Simulation summary

Crystal	Case	Method	Remark	Standard deviation of the full EPR spectrum due to In, Ga and H hyperfine splittings [mT]	rms width of the whole ESR spectrum from In, Ga and H hyperfine coupling with the dominant nucleus omitted [mT]	Participation ratio P of the spin distribution (~170-atom cell, whole cell = 1)
amorphous form of InGaZnO$_{4}$	O vacancy (charge +1; the missing O was bonded to 2 Ga and 2 Zn; nearest metals Ga at 1.6 Å, Zn at 1.9 Å, Zn at 2.4 Å, Ga at 2.4 Å and Zn at 3.5 Å)	r²SCAN	not checked against measurements; a learned potential made the glass; this form is never the stable one in HSE06	44.0	3.9	0.051